DFT results

Task: estimate the r2SCAN meta-GGA result for an atomically thin sheet of MoSSe (remark: doubtful).
Answer: ionization potential 5.45 eV

Task: estimate the HSE06@PBE result for an atomically thin sheet of BiSb3S6.
Answer: ionization potential 6.16 eV

Task: estimate the HSE06 hybrid DFT result for a sheet of Sb2Te3 (+3% biaxial strain in its plane).
Answer: ionization potential 5.40 eV

Q: What does GGA-PBEsol give for an atomically thin sheet of ScBiSTe2 (isotropic in-plane strain of +3%) (remark: doubtful)?
A: The ionization potential is 6.05 eV.